Simulation summary

Task: estimate the r²SCAN's bands and phonons, by Fröhlich's formula result for double perovskite BiO6Sr2Y.
Answer: Fröhlich parameter max(α_e, α_h) 6.4